compound	space group	case	method	remark	defect formation energy [eV]
Ga4Al3P7	Imm2	neutral P-on-Al antisite (site 1 of 2), 28-atom cell, from the pure elements	HSE	doubtful: it includes the strain energy of another functional's geometry	3.72
Ba2Au3Sn4Ge	P-4m2	neutral vacancy on the tin sublattice (VSn) (site 1 of 3), 30-atom cell, from the pure elements	HSE	doubtful: it includes the strain energy of another functional's geometry	0.95
LaAg3Zn2	P6/mmm	neutral silver antisite on the zinc site (AgZn), 36-atom cell, from the pure elements	PET-MAD-S 1.6 (machine-learned potential)	-	0.37
BaSrCa2Pt	P4/mmm	neutral boron interstitial defect (B_i), 30-atom cell, from the pure elements	HSE	doubtful: it includes the strain energy of another functional's geometry	1.68
AgSnBi	F-43m	neutral tin self-interstitial (Sn_i), 24-atom cell, from the pure elements	HSE	doubtful: it includes the strain energy of another functional's geometry	1.15
Ca2Ag5Zn5	Pmmm	neutral vacancy on the calcium sublattice (VCa) (next to 6 Ag and 12 Zn), 24-atom cell, from the pure elements	HSE	doubtful: it includes the strain energy of another functional's geometry	2.28
Ca2Cu4Si3P	P4mm	neutral Cu vacancy (next to 2 P and 2 Si), 30-atom cell, from the pure elements	r2SCAN+D3(BJ)	-	1.08
InGa3NAs3	Pm	neutral vacancy on the gallium sublattice (VGa) (next to 4 As), 32-atom cell, from the pure elements	GGA-PBEsol	-	1.46
Ta4InC2As	P-6m2	neutral vacancy on the arsenic sublattice (VAs), 32-atom cell, from the pure elements	GGA-PBEsol	-	2.24
TaW3Mo4	Pmmm	neutral Ta vacancy, 32-atom cell, from the pure elements	GGA-PBEsol	-	4.48
half-Heusler YbPdBi	-	neutral ytterbium antisite on the bismuth site (YbBi), 24-atom cell, from the pure elements	HSE	doubtful: it includes the strain energy of another functional's geometry	0.96
Mg5Ta3N8	R-3m	neutral Mg-on-Ta antisite, 32-atom cell, from the pure elements	r2SCAN+rVV10	-	2.55
Ta3RuSe8	Cm	neutral vacancy on the tantalum sublattice (VTa) (site 1 of 2), 24-atom cell, from the pure elements	r2SCAN+rVV10	-	5.14
TaRuPtPd	Pmmm	neutral vacancy on the tantalum sublattice (VTa), 32-atom cell, from the pure elements	GGA-PBEsol	-	4.04
Pt7Cu5	Pmm2	neutral Cu vacancy (next to 6 Cu and 6 Pt), 36-atom cell, Cu-rich	r2SCAN+SOC	doubtful: it includes the strain energy of another functional's geometry	1.11
La4Ir3Cu	Pmm2	neutral vacancy on the iridium sublattice (VIr) (site 3 of 3), 32-atom cell, from the pure elements	GGA-PBEsol	-	1.27
Cd2SSe	Pmm2	neutral Cd vacancy (site 6 of 6), 32-atom cell, from the pure elements	r2SCAN+rVV10	-	3.76
Zr3TaSe8	-	neutral Se vacancy (site 3 of 4) in a sheet, 36-atom cell, from the pure elements	GGA-PBEsol	-	2.60
Mg2LaSi2	I4/mmm	neutral vacancy on the magnesium sublattice (VMg), 25-atom cell, from the pure elements	GGA-PBEsol	-	1.51
TiWN2	P3m1	neutral vacancy on the nitrogen sublattice (VN) (next to 3 Ti and 1 W), 32-atom cell, from the pure elements	r²SCAN	-	2.26
Ti4CSb2P	P-3m1	neutral oxygen interstitial defect (O_i), 32-atom cell, from the pure elements	SCAN+rVV10	doubtful: it includes the strain energy of another functional's geometry	-1.43
HfZrCTe	P-3m1	neutral vacancy on the carbon sublattice (VC) (next to 6 Zr), 32-atom cell, from the pure elements	SevenNet-0 (machine-learned potential)	-	2.16
Hg2Zn5Se2Te5	P1	neutral tellurium antisite on the selenium site (TeSe) (next to 4 Zn), 28-atom cell, from the pure elements	HSE	doubtful: it includes the strain energy of another functional's geometry	0.42
Rb3KH4	Pm-3m	neutral H vacancy (next to 6 Rb), 32-atom cell, from the pure elements	LDA	doubtful: it includes the strain energy of another functional's geometry	1.06